Computed values

At the HSE06 level, Hf₂VMo₂ (R3̄m) shows a calculated E_gap of 0.00 eV. At the r2SCAN level, HfZrV₂Ge₂ (I4mm) shows a formation energy of -0.71 eV per atom. According to WC, Mg4PdAu3Al2 (C2) (remark: doubtful: it includes the strain energy of another functional's geometry) has an alloy formation enthalpy from the Immm parent compounds Mg₂Pd₂Al and Mg₂Au₂Al of -7.004 meV/atom. According to PBEsol, VFeSb (P6₃/mmc) (+3% strain applied along the [11̄00] axis) has a mean ε_trans of -1.116 %. According to r2SCAN, Cd₄Zn₃S₆Se (R3m) (remark: without LO-TO splitting) has a highest-frequency Γ mode without LO–TO splitting of 334 cm⁻¹. According to PBEsol+DMFT, Ag₃TlTiS₄ (P4̄3m) has a calculated E_gap of 1.58 eV. According to r2SCAN, Ba2Cr2OSe2F2 (I4/mmm) (remark: not the ground state) has a formation energy of -2.45 eV per atom. At the r²SCAN-L level, MoAu₃ (Pmmn) shows a net magnetic moment μ of 0.31 Bohr magnetons per atom.